DFT results

Compound; Case; Functional; Remark; Result
amorphous SiO2 with 4.1 OH per nm²; "band of the bend of OH bonded to Si (mixed with the motion of the slab's own bonds; one mode per cell) at the reacting site after the step O-H* + (O)2HfCl2* → (O)3HfCl* + HCl (earlier: HfCl4 binds at O-H and loses Cl as HCl, then the grafted group loses Cl as HCl to another O-H), 1.5 nm² cell"; rev-vdW-DF2; "such values missed their lab check in r2SCAN+rVV10; one small patch, and a learned potential made the glass; the product may have lower forms; less sure, as it couples to atoms that were held"; harmonic frequency ω 828 cm^-1
clean (110) surface of molybdenum; band of the antisymmetric deformation of CH3 bonded to C (4 modes per cell) at the reacting site after the step Ru(dmbd)(CO)3 → Ru(dmbd)(CO)2* + CO* (dmbd = 2,3-dimethylbutadiene), simulation cell of 1.1 nm²; PBEsol; "such values missed their lab check in r2SCAN+rVV10; the product may have lower forms"; intensity-weighted mean harmonic frequency 1406 cm^-1
β-phase Si3N4 (0001) surface with areal densities of 6.0 NH2/nm² and 6.0 NH/nm²; "band of the scissor of NH2 bonded to Hf (mixed with the scissor of NH2 bonded to Si; one mode per cell) at the reacting site before the step N-Hf(NH2)(NMe2)2* + NH3 → N-Hf(NH2)2(NMe2)* + HNMe2 (earlier: Hf(NMe2)4 binds at N-H and loses NMe2 as HNMe2, then NH3 replaces the grafted group's NMe2 with NH2, releasing HNMe2), simulation cell of 1.5 nm²"; PBEsol; such values missed their lab check in r2SCAN+rVV10; harmonic frequency ω 1479 cm^-1
hydroxylated monoclinic HfO2(-111), with 2.3 terminal OH and 2.3 bridging OH per nm²; band of the Hf-O stretch of OH bonded to two Hf (one mode per cell) at the reacting site after the step O-MoF5* + H2O → O-MoF4(OH)* + HF (earlier: MoF6 binds at O-H and loses F as HF), 1.3 nm² cell; r2SCAN+rVV10; "such values missed their lab check in r2SCAN+rVV10; other bonds also changed, which the equation doesn't show; the product may have lower forms; less sure, as it couples to atoms that were held"; harmonic frequency ω 505 cm^-1